{"formula": "monoclinic Tl2TeO2F4", "sg": "C2/m, #12", "xc": "r2SCAN+rVV10", "magnitude of the O quadrupole coupling constant [MHz]": 10.5, "highest nuclear quadrupole resonance frequency of oxygen [MHz]": 3.14, "Vzz(F) [×10²¹ V/m²]": 14.6, "EFG asymmetry parameter η at the F site": 0.21}
{"formula": "BaCaPt2Zn2", "sg": "P-3m1", "xc": "DFT (r2SCAN)", "average Bader volume per Ba atom [Å3]": 27.2, "average Bader volume per Ca atom [Å3]": 13.1, "average Bader volume per Pt atom [Å3]": 31.2, "average Bader volume per Zn atom [Å3]": 17.9}
{"formula": "perovskite LuGaO3", "sg": "Pnma, #62", "xc": "DFT (r2SCAN)", "energy separation ΔE to the next valence band [eV]": 0.00}
{"formula": "monoclinic BaTiSiO5", "sg": "C2/c, #15", "xc": "DFT (r2SCAN)", "NN Si–O separation [Å]": 1.65, "NN Ti–O separation [Å]": 1.87, "NN Ba–O separation [Å]": 2.57}
{"formula": "monoclinic K3CeBi2S6", "sg": "C2/m, #12", "xc": "r2SCAN+rVV10", "m*_DOS (electrons) [mₑ]": 1.9, "electron effective density of states (Nc) at 300 K [cm⁻³]": 6.7e+19, "energy separation to the next conduction band of the same spin [eV]": 0.12, "separation between the spin-up and spin-down conduction band minima [eV]": 0.00, "valence-band density-of-states effective mass [mₑ]": 22, "Nv at 300 K [cm⁻³]": 2.6e+21}
{"formula": "trigonal Sr3ScTa2O9", "sg": "P-3m1, #164", "xc": "DFT (r2SCAN)", "Sc 3d electron count per atom (filled states)": 1.3, "occupied Sc 3d band centre relative to EF [eV]": -6.28, "Ta 5d electron count per atom (filled states)": 2.6, "occupied Ta 5d band centre relative to EF [eV]": -7.18, "O 2p electron count per atom (filled states)": 5.1, "occupied O 2p band centre relative to EF [eV]": -6.23}
{"formula": "LaFeC", "sg": "Fmmm", "xc": "r2SCAN+rVV10", "plasma energy [eV]": 1.89, "root-mean-square Fermi velocity [×10⁵ m/s]": 2.63, "ρ0λ product [×10⁻¹⁶ Ω m²]": 40.5, "smallest intraband plasma frequency [eV]": 1.29, "ħω_p (max) [eV]": 2.38, "ρλ product along the best axis [×10⁻¹⁶ Ω m²]": 25.9}
{"formula": "orthorhombic CaPd6Sn6", "sg": "Immm, #71", "xc": "DFT (r2SCAN)", "NN Pd–Sn separation [Å]": 2.74, "dNN(Sn–Sn) [Å]": 2.84, "NN Ca–Sn separation [Å]": 3.02}
{"formula": "LiAuF5", "sg": "P-1", "xc": "hybrid DFT (HSE06)", "calculated direct band gap [eV]": 3.12, "calculated band gap with SOC [eV]": 2.92, "calculated lowest direct bandgap including spin-orbit interaction [eV]": 2.92}
{"formula": "rhombohedral Cs2VW3O12", "sg": "R-3m, #166", "xc": "r2SCAN+U", "saturation magnetisation μ_0M_s [T]": 0.043}
{"formula": "orthorhombic ordered Ga0.25Al0.75", "sg": "Pmmm, #47", "xc": "DFT (r2SCAN)", "C44 [GPa]": 27.9, "C55 [GPa]": 19.5, "C66 [GPa]": 30.9}
{"formula": "tetragonal Sr2Cu4GeSb3", "sg": "P-4m2, #115", "xc": "DFT (r2SCAN)", "heat of formation [eV per atom]": -0.48}